DFT results

crystal; space group; functional; energy of formation [eV per atom]; observed
Zn2(O2)F4; Cm; r2SCAN+rVV10; -1.9; -
BiRu2Sc; Fm-3m, cubic; r²SCAN; -0.3; -
UMn2CeO8; I-4, tetragonal; r2SCAN+U; -2.7; -
Mn3MgC; P4mm, tetragonal; r²SCAN; -0.1; -
TiFeCoSi; F-43m; r²SCAN; -0.6; -
Y2Ge2Bi; P4/mbm, tetragonal; r²SCAN; -0.7; -
PdAg3Br6Cl2; C2/m, monoclinic; r2SCAN+rVV10; -0.4; -
RhCa4Ge; C2/c, monoclinic; r²SCAN; -0.5; -
Pd2Mg9La; I4_1/amd, tetragonal; r²SCAN; -0.3; -
Ni2Ca2Ge; C2/c, monoclinic; r²SCAN; -0.4; -
AlSeI; Pca2_1, orthorhombic; r2SCAN+rVV10; -0.9; -
YbAl2Cl8; I41/acd; r2SCAN+rVV10; -2.1; -
PuAgF6; P-31c, trigonal; r2SCAN+U; -2.8; -
Cr4Sc2Si3C3; C2/c, monoclinic; r²SCAN; -0.4; -
Sn4InCo; C2/c, monoclinic; r²SCAN; 0.1; -
Pt2NiFe; Cmmm, orthorhombic; r²SCAN; -0.2; -
La2Ni4In3; Cmce; r²SCAN; -0.4; -
Cu2LuCeO2Te2; P4mm, tetragonal; r²SCAN; -2.0; -
Al3Mn2; P-1, triclinic; r²SCAN; -0.3; Al3Mn2 (phase not stated): formation enthalpy -15.3 kcal/mol (298 K)
TmLiSiO4; Pnma, orthorhombic; r²SCAN; -3.3; -
AlCr2B2 MAB phase; -; r²SCAN; -0.4; -
ZnCd2K3F9; P-3m1, trigonal; r²SCAN; -2.7; -
AgNi3Hf2; P4mm, tetragonal; r²SCAN; -0.3; -
Sn2GaAgSr; I-4m2, tetragonal; r²SCAN; -0.3; -